Compound	Symmetry	Method	Remark	Formation energy from the elements [eV/atom]
HfGeO4	I41/amd	GGA-PBEsol	-	-2.7
CoVO4	C2/m	DFT-LDA	doubtful: it includes the strain energy of another functional's geometry	-2.1
Mo₆Ta₅Zr	Immm, #71	PET-OMat-S (machine-learned potential)	-	-0.1
ordered PtSe₀.₂₅S₀.₇₅	Pm3̄m, #221	DFT-LDA	doubtful: it includes the strain energy of another functional's geometry	-0.1